Calculated properties

## atomic N adsorbed on bare cubic TaN(100), distorted, coverage of 0.65 × 10¹⁴ cm⁻²
r2SCAN+rVV10 results
remark: the thin slab distorts; the surface is metastable, as it has a lower form; a bond of the surface opens
shortest bond length between an N atom of the adsorbate and an Ta atom of the surface: 1.71 Å